Calculated properties

At the r2SCAN+SOC level, the (100) surface of TaCu in P4/nmm (11.1 Å film) shows a calculated VBM–CBM gap of 0.00 eV. According to HSEsol, a thin (101)-oriented layer of Hf₃InZn₂ (film thickness ca. 12 Å, Miller indices {301} in the underlying tetragonal lattice, Ag substitution at the outermost Zn positions) has a calculated VBM–CBM gap of 0.00 eV. At the DFT (r2SCAN) level, the As₂LaNi (100) surface in P4/nmm (thickness t = 7.9 Å) shows a calculated VBM–CBM gap of 0.00 eV. According to DFT (PBEsol), Pd4Fe7PtCo4Ni4 in I4mm has a calculated VBM–CBM gap of 0.00 eV. According to rSCAN, the AsRuTe (001) surface in P2₁/c (thickness t = 5.9 Å) has a calculated VBM–CBM gap of 0.00 eV. At the HSE06+D3 level, Bi₄Sb₂Se₄Te₅ in Cm shows a calculated VBM–CBM gap of 0.62 eV. According to hybrid DFT (HSE06), the Al₂Cr (001) surface in I4₁/amd (thickness t = 5.8 Å) has a calculated VBM–CBM gap of 0.00 eV. At the PBEsol+U level, Ga₃InO₁₆V₄ in C2 shows a calculated VBM–CBM gap of 1.91 eV.